First-principles data

When Li$_7$In in P$\bar{1}$ is calculated with DFT (r2SCAN), the near-Fermi-level density of states (DOS, window half-width ≈ 0.2 eV) is 0.358 states/eV per atom, the G$_{VRH}$ is 9.63 GPa, the Hill Young's modulus E$_H$ is 24.64 GPa, the Hill-averaged Poisson ratio is 0.279, the v$_L$ (polycrystal) is 4.234 km/s and the transverse sound velocity v$_t$ of the polycrystalline aggregate is 2.344 km/s.

We ran hybrid DFT (HSE06) on ordered CuBTe$_{0.25}$S$_{0.25}$Se$_{1.5}$ in P1 and found that its formation energy from the elements is -0.2 eV atom⁻¹.